DFT results

LaZnGa3 (space group I-4m2)
functional: rSCAN
remark: doubtful: it includes the strain energy of another functional's geometry
E_form: -0.59 eV/atom

AlGaTe2 (space group Cm)
functional: LDA
remark: doubtful: it includes the strain energy of another functional's geometry
E_form: -0.31 eV/atom

BaTlO₆I (space group P312)
functional: r²SCAN
E_form: -1.30 eV/atom

Sr₃Ta₂O₈ (space group R3̄m)
functional: SevenNet-0 (machine-learned potential)
E_form: -3.00 eV/atom

Cs4Se2TeS3 (space group Cc), P1 order with 38% unlike pairs
functional: r²SCAN
remark: doubtful: a label or description may not fit the structure that was computed
E_form: -0.97 eV/atom

C₂H₆ISb (space group Pbca)
functional: PET-OMAD-S+D3(BJ) (machine-learned potential)
E_form: -0.18 eV/atom

Ni₁₂InSi₃ (space group P4/mmm)
functional: PBEsol
E_form: -0.40 eV/atom

Ir2As5O12 (space group C2/m)
functional: r²SCAN
remark: doubtful: it includes the strain energy of another functional's geometry
E_form: -0.85 eV/atom